At the r²SCAN, of the electrons alone level, trigonal caesium bismuth bromide (Cs3Bi2Br9) (space group P-3m1, no. 164) shows a birefringence of 0.002 and a refractive index of 1.972.
At the HSE06, of the electrons alone, at long wavelengths level, monoclinic CaBiO2Br (space group P2_1/m, no. 11) shows a birefringence of 0.124 and a refractive index of 1.950.
According to r²SCAN, of the electrons alone, at long wavelengths, tetragonal Ba3Zr2Se3S4 (space group I4/mmm, no. 139) has a birefringence of 0.078 and a refractive index of 2.764.
At the r²SCAN, of the electrons alone level, triclinic magnesium chlorite (Mg(ClO2)2) (space group P-1, no. 2) shows a birefringence of 0.248 and a refractive index of 1.685.
At the r²SCAN, of the electrons alone, at long wavelengths level, monoclinic KCu2NbS4 (space group P2, no. 3) shows a birefringence of 0.485 and a refractive index of 2.192.
According to r²SCAN, of the electrons alone, at long wavelengths, Ba(BF4)2 (space group C2/m) has a birefringence of 0.016 and a refractive index of 1.427.
At the r²SCAN, of the electrons alone, at long wavelengths level, orthorhombic Be(N3)Cl (space group Pnna, no. 52) shows a birefringence of 0.294 and a refractive index of 1.580.
According to HSE06, of the electrons alone, at long wavelengths, cubic plumbous fluoride has a birefringence of 0.000 and a refractive index of 1.737. Measurements on it find a refractive index of 1.7649 (cubic, single crystal, at 600 nm).